FeRh4ZnSn2 (space group P4/mmm)
functional: DFT (PBEsol)
volume: 15 Å³/atom

La2Ir2Al2Ga (space group C2/m)
functional: vdW-DF3-opt1
volume: 20 Å³/atom

FePt4 (space group R-3m)
functional: DFT (PBEsol)
volume: 14 Å³/atom

Nb4Mn4Ni4Al3Ga (space group P-43m)
functional: r2SCAN meta-GGA
volume: 13 Å³/atom

Zr2Sn (space group I4/mcm)
functional: PET-OMat-S (machine-learned potential)
volume: 23 Å³/atom

Cd3Zn2SSe4 (space group R3m)
functional: MACE-MPA-0+D3(BJ) (machine-learned potential)
volume: 26 Å³/atom

Zr2TiIr2In3 (space group Amm2)
functional: MACE-MPA-0 (machine-learned potential)
volume: 20 Å³/atom

Hg3STe2 (space group Cm)
functional: r2SCAN meta-GGA
volume: 32 Å³/atom